Computed values

Task: estimate the r²SCAN result for GdCl3 (P63/m).
Answer: bulk modulus 39 GPa